| formula | space group | case | theory | remark | result |
|---|---|---|---|---|---|
| CdF2 (111) (Fm-3m) deposited on Si (111) (Fd-3m), coincidence cell 3 | - | - | r²SCAN+rVV10 | - | shortest nearest-neighbor distance across the interface 1.68 Å |
| R-3c Zr3O(10-11) on F-43m ZnS(110) | - | - | r²SCAN+rVV10 with HSE06 band edges | this method failed a lab check: a barrier's change between two metals on one substrate | E_c − E_F at the interface 1.20 eV; E_F − E_v at the interface 2.20 eV |
| F-43m AlP(111)A on F-43m GaP(111)B, fit 3 | - | - | r²SCAN+rVV10 | - | ideal work of separation (W_sep) 3.03 J m⁻²; shortest nearest-neighbor distance across the interface 2.35 Å; interface dipole potential step ΔV -0.628 eV |
| AlAs (110)–TiN interface | - | - | DFT-r2SCAN | - | interfacial energy 1.94 J m⁻² |
| Rh2ZnGa | Fm-3m | - | DFT-r2SCAN | - | bulk modulus K 209 GPa |
| monolayer ZrS3 on NbSe2 | - | - | r²SCAN+rVV10 with HSE06 band edges | this method failed a lab check: a barrier's change between two contacts, against spectra | E_c − E_F at the interface 1.06 eV; E_F − E_v at the interface 0.968 eV |
| Fm-3m Al(110) on Cmce LaOS(111) | - | - | r²SCAN+rVV10 | this method failed a lab check: work of separation | ideal work of separation (W_sep) 1.35 J m⁻² |
| NbN (10-11) (P-6m2) deposited on Li2Se (111) (Fm-3m), coincidence cell 4 | - | - | r²SCAN+rVV10 | this method failed a lab check: work of separation | ideal work of separation (W_sep) 1.08 J m⁻² |
| P63/mmc Nd(0001) on Fm-3m CaF2(111) | - | - | r²SCAN+rVV10 with HSE06 band edges | this method failed a lab check: a barrier's change between two metals on one substrate; 4f levels left out | E_c − E_F at the interface 1.76 eV; E_F − E_v at the interface 7.73 eV |
| Sr3V2O8 (0001) (R-3m) deposited on RbO (011) (Immm) | - | - | r²SCAN+rVV10 | - | ideal work of separation (W_sep) 0.681 J m⁻²; shortest nearest-neighbor distance across the interface 2.40 Å; interface dipole potential step ΔV 0.555 eV |
| In0.5625Ga0.4375As/In0.25Ga0.75As0.75Sb0.25 heterojunction, coherently strained to (001)-oriented InP | - | - | HSE06 with spin–orbit coupling | - | band offset CBM(In0.25Ga0.75As0.75Sb0.25) − CBM(In0.5625Ga0.4375As) 0.192 eV; band offset VBM(In0.5625Ga0.4375As) − VBM(In0.25Ga0.75As0.75Sb0.25) -0.259 eV; calculated band gap E_g of In0.5625Ga0.4375As 0.601 eV; calculated band gap E_g of In0.25Ga0.75As0.75Sb0.25 0.534 eV |
| CuNa7Te2O10 | P-1 | partner: Ag(001) | r²SCAN+rVV10 | - | adhesion energy per unit area on Ag(001) calculated with r2SCAN+rVV10 0.82 J m⁻²; adhesion-to-cohesion ratio for contact with silver (001) at the r²SCAN-rVV10 level 0.32; Ag(001) interface energy σ_int from r2SCAN+rVV10 1.21 J m⁻² |
| Ag (111) (Fm-3m) deposited on La2Hf2O7 (110) (Fd-3m) | - | - | r²SCAN+rVV10 with HSE06 band edges | this method failed a lab check: a barrier's change between two metals on one substrate | E_c − E_F at the interface 2.59 eV; E_F − E_v at the interface 3.31 eV |
| Sc3Si5 on AlAs(001) | - | - | DFT-r2SCAN | - | interfacial energy 0.363 J m⁻² |
| Ba5As3Br | P6_3/mcm | - | r²SCAN+rVV10 | - | calculated band gap 0.70 eV |
| P63/mmc Zr(0001) on F-43m ZnS(110) | - | - | r²SCAN+rVV10 with HSE06 band edges | this method failed a lab check: a barrier's change between two metals on one substrate | E_c − E_F at the interface 0.910 eV; E_F − E_v at the interface 2.49 eV |